crystal  symmetry  system  method  remark  result
BaIn₂Se₄ (barium indium selenide)  Fddd  selenium antisite on the indium site (Se_In), 32h site at (0.09, 0.3, 0.25)  HSE06  further charges may be stable  E(0/−) - E_VBM 1.22 eV; E_CBM - E(0/−) 1.45 eV; E(−/3−) - E_VBM 2.42 eV; E_CBM - E(−/3−) 0.26 eV
Sr₄Zr₃TiO₁₂ (strontium zirconium titanium oxide)  P1̄  strontium vacancy (V_Sr), atomic position 2i: 0.0, 0.48, 0.74  HSE06  further charges may be stable  E(2+/0) - E_VBM 0.59 eV; E_CBM - E(2+/0) 3.65 eV; E(0/2−) - E_VBM 1.06 eV; E_CBM - E(0/2−) 3.18 eV
gamma-tantalum oxynitride  -  neodymium at the tantalum position (Nd_Ta), atomic position 4i: 0.1, 0, 0.21  r2SCAN with HSE06 band edges  4f levels left out  E(+/0) - E_VBM 1.10 eV; E_CBM - E(+/0) 2.28 eV; E(0/2−) - E_VBM 1.58 eV; E_CBM - E(0/2−) 1.80 eV
diamond cubic silicon  Fd3̄m  gold–gallium defect pair (Au_Si–Ga_Si)  r2SCAN  at or just beyond a band edge in HSE06  E(2+/+) - E_VBM -0.18 eV
Zn₂TeS  Cm  fluorine at the tellurium position (F_Te), 2a position with (x, y, z) = (0.43, 0, 0.79)  r2SCAN with HSE06 band edges  -  E(+/−) - E_VBM 1.39 eV; E_CBM - E(+/−) 0.72 eV
LaV₂O₉I  Pbcm  interstitial vanadium  r2SCAN with HSE06 band edges  further charges may be stable  E(5+/4+) - E_VBM 1.25 eV; E_CBM - E(5+/4+) 2.71 eV; E(4+/2+) - E_VBM 2.01 eV; E_CBM - E(4+/2+) 1.94 eV; E(2+/+) - E_VBM 2.22 eV; E_CBM - E(2+/+) 1.73 eV
Ca₅Al₂Sb₆ (calcium aluminum antimonide)  Pbam  tin at the antimony position (Sn_Sb), 4h site at (0.02, 0.4, 0.5)  r2SCAN+rVV10 with HSE06 band edges  -  E(0/−) - E_VBM 0.28 eV; E_CBM - E(0/−) 0.35 eV
zincite (zinc(II) oxide)  -  silver–tin defect pair (Ag_Zn–Sn_Zn)  HSE06  at or just beyond a band edge in HSE06  E(+/0) - E_VBM 2.71 eV; E_CBM - E(+/0) -0.18 eV